First-principles data

Task: estimate the transition-state theory on HSE06-D3(BJ)//r²SCAN+rVV10 result for the etch step (*Ge)2SiCl2 + Cl2(g) → (*Ge)SiCl3 + *GeCl (Cl2 breaking the Si-Ge back bond; once the site has reacted with 1 Cl2; Ge in place of three of the site's Si neighbours) on Si(100)-(2×1):Cl with one Cl on each dimer atom (A = 1.18 nm² per surface cell) (remark: r2SCAN+rVV10 missed its lab check on barriers; a lower path may exist; includes the strain of a crowded layer).
Answer: log10 of the rate of crossing the barrier in s⁻¹ (from the gas at 1 Torr, per free site, 25 °C) -6.1, log10 of the rate of crossing the barrier in s⁻¹ (from the gas at 1 Torr, per free site, 250 °C) -2.5, log10 of the rate of crossing the barrier in s⁻¹ (from the gas at 1 Torr, per free site, 600 °C) -0.4, log10 of the rate constant of crossing the barrier in s⁻¹ (from the adsorbed state, 25 °C) 0.3 and log10 of the rate constant of crossing the barrier in s⁻¹ (from the adsorbed state, 250 °C) 5.2

Q: What does transition-state theory on RPBE//r²SCAN+rVV10 give for the etch step (*O)3Si(CH3) + H2O(g) → (*O)3Si(OH) + CH4(g) (H2O replacing CH3) on hydroxylated (101) face of α-cristobalite (SiO₂) bearing 4.9 Q³ silanols per nm² (1.63 nm² slab model) (remark: r2SCAN+rVV10 missed its lab check on barriers)?
A: The log10 of the rate of crossing the barrier in s⁻¹ (from the gas at 1 Torr, per free site, 25 °C) is -32.9, the log10 of the rate of crossing the barrier in s⁻¹ (from the gas at 1 Torr, per free site, 250 °C) is -18.1, the log10 of the rate of crossing the barrier in s⁻¹ (from the gas at 1 Torr, per free site, 600 °C) is -10.0, the log10 of the rate constant of crossing the barrier in s⁻¹ (from the adsorbed state, 25 °C) is -27.7, the log10 of the rate constant of crossing the barrier in s⁻¹ (from the adsorbed state, 250 °C) is -10.6 and the log10 of the rate constant of crossing the barrier in s⁻¹ (from the adsorbed state, 600 °C) is -1.5.